OH-terminated amorphous Al2O3 (7.2 OH nm⁻²), surface O atom (bonded to H and 2 Al; donating an H bond to O; 2.5 Å below the adsorbate-free surface's top heavy atom) beside intact adsorbed SiH2Cl2, areal coverage of 0.90 per square nanometer / HSE06 ΔSCF on r²SCAN+rVV10 geometries (remark: its lab check passed, but had no case like this; one small patch, and a learned potential made the glass; the surface is metastable, as it has a lower form; a bond of the surface opens) / oxygen 1s ionisation energy referred to the adsorbate-free surface's vacuum level after calibration against a single measured line: 537.95 eV / ΔBE(O 1s) vs. the substrate peak: 1.96 eV
hydroxylated monoclinic HfO2(001), with 7.6 bridging OH per nm² / r²SCAN ΔSCF on r²SCAN+rVV10 geometries (remark: its lab check passed, but had no case like this) / O 1s binding energy (interior line, about 5 Å deep, referenced to the vacuum level, calibrated to one measured line): 535.30 eV